{"formula": "ZrTe2", "sg": "No. 164", "xc": "PBE+D3(BJ)", "DOS near EF (about ±0.2 eV) [states/eV per atom]": 0.336, "average band velocity magnitude at EF [10⁵ m/s]": 5.392}
{"formula": "Zr3SiO8", "sg": "No. 215", "case": "neutral Si monovacancy (VSi), 48-atom supercell, referenced to the pure elements", "xc": "r2SCAN+rVV10", "remark": "doubtful: it includes the strain energy of another functional's geometry", "E_f [eV]": 14.7}
{"formula": "In5P2Sb3", "sg": "No. 44", "xc": "DFT-r2SCAN", "a-axis length [Å]": 4.455, "b [Å]": 22.23, "c-axis length [Å]": 6.280, "calculated density [g cm⁻³]": 5.348, "average nearest-neighbor distance [Å]": 2.649, "shortest nearest-neighbor distance [Å]": 2.560}
{"formula": "L12 InLa3", "sg": "No. 221", "case": "(111) facet, film thickness 14.7 Å", "xc": "DFT-PBEsol", "DOS near EF (about ±0.2 eV) [states/eV per atom]": 1.296}
{"formula": "SnMgN2", "sg": "No. 156", "case": "(11-20) facet, film thickness 5.1 Å", "xc": "DFT-PBEsol", "surface energy [J m⁻²]": 1.5}
{"formula": "TiNbO4", "sg": "No. 123", "xc": "DFT-PBE", "remark": "doubtful", "DOS near EF (about ±0.4 eV) [states/eV per atom]": 0.640, "spin polarization P close to the Fermi level [%]": 31.03}
{"formula": "WGe2", "sg": "I4/mmm", "xc": "SevenNet-0 (machine-learned potential)", "V/N [A^3/atom]": 16}
{"formula": "Ge3H", "case": "nanosheet, outermost H replaced by F", "xc": "DFT-PBEsol", "average nearest-neighbor distance [Å]": 2.104, "out-of-plane distance between the outermost atoms [Å]": 10.75, "shortest interatomic distance between a substituted site and the remainder of the film [Å]": 1.759}